Task: estimate the HSE06, with a core hole and no reference result for LaNb7O19 (P321).
Answer: site-averaged oxygen 1s XPS binding energy by the HSE06 core-hole method 526.62 eV